hafnium tantalum carbide Hf<sub>5</sub>TaC<sub>6</sub> in #12, (0 1 0)-oriented surface, 4.9 Å slab | DFT-HSE06 (remark: doubtful: it includes the strain energy of another functional's geometry) | surface energy σ: 3.98 J m⁻²